hybrid DFT (HSE06) run on SnAlFe6C2 (space group Fm-3m) finished: magnetic moment = 1.29 μB per atom
M08-SO run on C14H24N2NiO15P4 (space group C2/c), P = 1.5 GPa finished: magnetic moment = 0.03 μB per atom
DFT-PBEsol run on FeCaSrGeO6 (space group F-43m) finished: magnetic moment = 0.36 μB per atom
TASK run on Mn3CdSe2Te2 (space group R3m), lattice parameters set to CdZn3Se2Te2 values finished: magnetic moment = 1.87 μB per atom